DFT results

La3 Ru1 Sn1 in P-1, No. 2 | r2SCAN | N(E_F) including spin-orbit coupling 0.75 per eV per atom
Bi1 Mn1 O4 in I4_1md, No. 109 | r²SCAN+U | N(E_F) including spin-orbit coupling 0.11 per eV per atom